DFT results

(2×1)-reconstructed Si(100) carrying one Cl on every dimer atom, etch step (*Si)SiCl3 + HCl(g) → *SiH + SiCl4(g) (HCl breaking the last Si-Si back bond; once the site has reacted with 2 HCl), surface area of 1.18 nm² per cell by transition-state theory on ωB97M-V//r²SCAN+rVV10 (remark: r2SCAN+rVV10 missed its lab check on barriers; a higher saddle may lie on the way; a lower path may exist; includes the strain of a crowded layer; other bonds change too) -> log10 of the rate of crossing the barrier in s⁻¹ (from the gas at 1 Torr, per free site, 25 °C) -26.6, log10 of the rate of crossing the barrier in s⁻¹ (from the gas at 1 Torr, per free site, 250 °C) -13.9, log10 of the rate of crossing the barrier in s⁻¹ (from the gas at 1 Torr, per free site, 600 °C) -7.1, log10 of the rate constant of crossing the barrier in s⁻¹ (from the adsorbed state, 25 °C) -20.6, log10 of the rate constant of crossing the barrier in s⁻¹ (from the adsorbed state, 250 °C) -7.1
lone Si ad-atom on Cu(100) by r²SCAN+rVV10 -> distance to the nearest Cu atom (at the easiest hop's saddle) 2.20 Å, height above the clean surface's outermost atom (at the easiest hop's saddle) 1.68 Å, Bader charge (at the easiest hop's saddle) 0.35 e, magnitude of its Hirshfeld spin moment (at the easiest hop's saddle) 0.00 μB
4H-SiC (P63mc) with As on 6.25% of the Si sites (3.0×10²¹ cm⁻³), periodic array of neutral dopants, site beside 4 C (quasi-cubic), at the undoped r2SCAN lattice, site symmetry 3m, no spin-orbit coupling by TASK on r²SCAN geometries (remark: the same calculation in HSE06 missed its lab check; another form is close in energy, and other methods may prefer it; the band is ill-defined at some k-points; the Fermi level is uncertain) -> Fermi level above the valence band edge 3.287 eV
fcc Cu(111) / Pnma Rh2Si(010) junction, bottom layer first, 14 lower to 2 upper surface cells, strain at most 2.7%, close-packed rows parallel by r2SCAN (remark: this method missed its lab check; an idealized interface) -> work of adhesion (between the lower Cu and the upper Rh2Si) 2.93 J/m²
Y5Ir3 (P63/mcm, No. 193) by r2SCAN (remark: the structure isn't fully relaxed) -> lattice constant a 8.307 Å, lattice constant c 6.258 Å
a-In–Ga–Zn–O with cation ratio In:Ga:Zn = 1:3:6, O atom (neighbours Zn at 1.96 Å (which has 3 O), Zn at 1.96 Å (4 O), Zn at 1.98 Å (4 O), Zn at 2.14 Å (5 O); 3.2 Å from the defect) at an O vacancy holding one H (charge 0; as H on metal; the missing O was bonded to 1 In, 1 Ga and 2 Zn; nearest metals Zn at 1.7 Å, Zn at 1.9 Å, Ga at 2.2 Å, In at 2.3 Å and Zn at 2.8 Å) by HSE06 on r²SCAN geometries (remark: not checked against measurements; a learned potential made the glass; it may ionize in a larger cell; this form is never the stable one in HSE06) -> isotropic ¹⁷O hyperfine coupling -75.1 MHz, principal ¹⁷O hyperfine value (smallest in size) -65.4 MHz, principal ¹⁷O hyperfine value (middle in size) -65.6 MHz, principal ¹⁷O hyperfine value (largest in size) -94.2 MHz
gas-phase dissociative electron attachment e⁻ + WO2(NMe2) → WO2⁻ + NMe2 by PBE0-D3(BJ)//ωB97X-D3(BJ) (remark: not checked against measurements) -> thermochemical threshold energy at 0 K 2.21 eV
wurtzite AlN with Zn on 16.7% of the cation sites and Hf on 16.7% of the cation sites, stress-free, one quasi-random Al32Zn8Hf8N48 cell by LDA -> static permittivity perpendicular to c (at fixed strain) 9.87, static permittivity along c (at fixed strain) 13.60
the fcc Cu(111) / fcc Rh(111) junction, listed from the bottom up, matched at 13:12 surface cells, strained by up to 1.1%, each crystal's close-packed rows turned from the last one's by 16° by r2SCAN (remark: an idealized interface) -> interlayer spacing (between the lower Cu and the upper Rh) 2.25 Å, shortest Cu-Rh distance (between the lower Cu and the upper Rh) 2.44 Å
corundum (Al2O3), substitutional copper impurity at the aluminum site (Cu_Al), lowest formation energy configuration for each q by DD-r²SCAN (remark: not checked against measurements) -> relaxation volume (charge -2, Fermi level at the valence band top) 9.2 Å³, relaxation volume (charge -2, Fermi level at the conduction band bottom) -6.9 Å³, slope of the formation energy with tensile biaxial strain in the (001) plane (charge -2, Fermi level at the valence band top) -452 meV/%, slope of the formation energy with tensile strain under uniaxial stress along [100] (charge -2, Fermi level at the valence band top) -159 meV/%
the reaction CH3NH2* → CH3NH* + H* on Hf/N-terminated HfN(100) by r²SCAN+rVV10//rev-vdW-DF2 (remark: not checked against measurements; the program warned about an electronic state) -> reaction energy (each species adsorbed separately) -0.63 eV
clean RuAl(110) surface, surface Al atom (bonded to 6 Ru and 3 Al, and to 2 C and Ru of the adsorbate; 0.1 Å below the adsorbate-free surface's top heavy atom) beside intact adsorbed tricarbonyl(1,3-cyclohexadiene)ruthenium, coverage 1.00 × 10¹⁴ cm⁻² by r²SCAN on r²SCAN+rVV10 geometries -> Bader charge of Al (ground state) 2.07 e, Bader charge of Al (with the core hole, counting its charge) 0.82 e